- hexagonal RhScGe(0001) in P-62m, No. 189, terminated by Sc$_{3}$Ge over Rh$_{3}$Ge$_{2}$: r2SCAN electron work function 3.62 eV
- orthorhombic Pt$_{3}$Ni$_{5}$(221) in Cmmm, No. 65, terminated by Pt3Ni5 over Pt3Ni5: r2SCAN electron work function 4.97 eV
- tetragonal CoTa$_{4}$P(100) in P4/mcc, No. 124, terminated by P over Ta: r2SCAN electron work function 4.47 eV
- orthorhombic In$_{4}$Rh$_{2}$Sc$_{5}$(100) in Pbam, No. 55, terminated by Sc over In: r2SCAN electron work function 3.69 eV
- tetragonal GaAu$_{4}$Sr$_{2}$Si$_{3}$(001) in P-4m2, No. 115, terminated by half a plane of Au over GaSi: r2SCAN electron work function 4.67 eV
- orthorhombic Sc$_{5}$Ge$_{2}$Te$_{2}$(001) in Cmce, No. 64, terminated by half a plane of ScTe$_{2}$ over Ge: r2SCAN electron work function 3.56 eV
- C14 Laves phase Fe$_{2}$Nb(0001) in P6$_{3}$/mmc, No. 194, terminated by Nb over Fe: r2SCAN electron work function 4.14 eV
- ErB2C2 in P4/mbm, (101) surface, ending in Er over BC: r2SCAN electron work function 2.70 eV
- LaRh3B2 in P6/mmm, (10-11) surface, ending in Rh over B: r2SCAN electron work function 3.74 eV
- trigonal Bi$_{2}$AuPd(0001) in P-3m1, No. 164, terminated by half a plane of Au over Bi: r2SCAN electron work function 4.56 eV
- Zr6Co7Al16 in Fm-3m, (100) surface, ending in 4 Al over Zr: r2SCAN electron work function 4.24 eV
- TaW in Imma, (011) surface, ending in Ta over W: r2SCAN electron work function 3.72 eV